{"formula": "Hg2PI", "sg": "R3m", "case": "phosphorus-site selenium, 14.3% Se", "xc": "DFT-PBE", "unit cell dimension a [angstrom]": 4.487, "length of lattice vector c [angstrom]": 23.95, "average distance from the dopant site to its 4 nearest neighbors [angstrom]": 2.806, "atomic volume change ΔΩ/Ω0 [%]": 1.583}
{"formula": "PdNi3", "sg": "Pmmm", "xc": "DFT-PBEsol", "unit cell dimension a [angstrom]": 2.577, "b [angstrom]": 3.485, "length of lattice vector c [angstrom]": 5.136, "volumetric mass density [g/cm³]": 10.17, "average nearest-neighbour interatomic distance [angstrom]": 2.456, "minimum interatomic distance [angstrom]": 2.393}
{"formula": "GaBP2", "sg": "R3m", "case": "boron-site silicon, under +1% of biaxial strain in the (0001) plane ({111} on the underlying cubic axes), 14.3% Si", "xc": "DFT-PBE", "unit cell dimension a [angstrom]": 3.581, "length of lattice vector c [angstrom]": 17.84, "average distance from the dopant site to its 4 nearest neighbors [angstrom]": 2.327, "atomic volume change ΔΩ/Ω0 [%]": 0.923}
{"formula": "HfSnS4", "sg": "C2/m", "case": "tin-site aluminum, 25% Al", "xc": "PBE+D3(BJ)", "unit cell dimension a [angstrom]": 12.81, "b [angstrom]": 3.599, "length of lattice vector c [angstrom]": 6.322, "average distance from the dopant site to its 6 nearest neighbors [angstrom]": 2.454, "atomic volume change ΔΩ/Ω0 [%]": -3.722}
{"formula": "TiSi", "sg": "Cmmm", "case": "Zr substituting for Ti, 1 in 16", "xc": "DFT-PBEsol", "unit cell dimension a [angstrom]": 3.630, "b [angstrom]": 4.165, "length of lattice vector c [angstrom]": 3.794, "average distance from the dopant site to its 12 nearest neighbors [angstrom]": 2.804, "atomic volume change ΔΩ/Ω0 [%]": 1.616}
{"formula": "BeZnS2", "sg": "R3m", "xc": "DFT-PBEsol", "unit cell dimension a [angstrom]": 3.606, "length of lattice vector c [angstrom]": 17.76, "volumetric mass density [g/cm³]": 3.451, "average nearest-neighbour interatomic distance [angstrom]": 2.151, "minimum interatomic distance [angstrom]": 2.079}
{"formula": "CdHg5Te6", "sg": "P1", "case": "tellurium-site bismuth (site 6 of 6), 8.33% Bi", "xc": "DFT-r2SCAN", "unit cell dimension a [angstrom]": 4.608, "b [angstrom]": 8.104, "length of lattice vector c [angstrom]": 11.25, "average distance from the dopant site to its 4 nearest neighbors [angstrom]": 2.945, "atomic volume change ΔΩ/Ω0 [%]": -0.901}
{"formula": "Fe4Co", "case": "(100)-oriented slab, about 11 Å thick ({211} on the underlying cubic axes)", "xc": "DFT-PBEsol", "unit cell dimension a [angstrom]": 2.429, "b [angstrom]": 3.956, "average nearest-neighbour interatomic distance [angstrom]": 2.379, "thickness between the outermost atoms [angstrom]": 10.16}
{"formula": "Ni3In2Sb2", "sg": "Cm", "xc": "DFT-PBE", "unit cell dimension a [angstrom]": 12.39, "b [angstrom]": 4.069, "length of lattice vector c [angstrom]": 5.291, "volumetric mass density [g/cm³]": 8.361, "average nearest-neighbour interatomic distance [angstrom]": 2.597, "conventional unit-cell parameter β [degrees]": 104.9}
{"formula": "In3AlPAs3", "sg": "R3m", "case": "Mg substituting for In (next to 3 As and 1 P), 16.7% Mg", "xc": "DFT (LDA)", "unit cell dimension a [angstrom]": 4.123, "length of lattice vector c [angstrom]": 41.32, "average distance from the dopant site to its 4 nearest neighbors [angstrom]": 2.584, "atomic volume change ΔΩ/Ω0 [%]": -0.599}
{"formula": "Sn3GeSi2N8", "sg": "Pm", "xc": "DFT-PBE", "unit cell dimension a [angstrom]": 8.281, "b [angstrom]": 3.202, "length of lattice vector c [angstrom]": 8.355, "volumetric mass density [g/cm³]": 5.083, "average nearest-neighbour interatomic distance [angstrom]": 1.844, "conventional unit-cell parameter β [degrees]": 118.3}
{"formula": "BaCaF4", "sg": "R-3m", "xc": "DFT-PBE", "unit cell dimension a [angstrom]": 4.202, "length of lattice vector c [angstrom]": 20.27, "volumetric mass density [g/cm³]": 4.073, "average nearest-neighbour interatomic distance [angstrom]": 2.450, "minimum interatomic distance [angstrom]": 2.340}
{"formula": "TiSiC2", "sg": "P6_3mc", "case": "titanium-site hafnium, 1 in 8", "xc": "DFT-PBEsol", "unit cell dimension a [angstrom]": 3.183, "length of lattice vector c [angstrom]": 10.71, "average distance from the dopant site to its 4 nearest neighbors [angstrom]": 2.112, "atomic volume change ΔΩ/Ω0 [%]": 1.498}
{"formula": "MgZnO2", "sg": "Cm", "xc": "DFT-PBEsol", "unit cell dimension a [angstrom]": 11.77, "b [angstrom]": 3.268, "length of lattice vector c [angstrom]": 7.621}
{"formula": "TiMoAl6", "sg": "C2/m", "xc": "DFT-r2SCAN", "unit cell dimension a [angstrom]": 9.236, "b [angstrom]": 3.777, "length of lattice vector c [angstrom]": 7.626}
{"formula": "TiSiGe", "sg": "Fdd2", "xc": "DFT-r2SCAN", "unit cell dimension a [angstrom]": 4.913, "b [angstrom]": 8.636, "length of lattice vector c [angstrom]": 8.433, "volumetric mass density [g/cm³]": 5.517, "average nearest-neighbour interatomic distance [angstrom]": 2.577, "average distance between Ge and its 10 nearest neighbours [angstrom]": 2.727}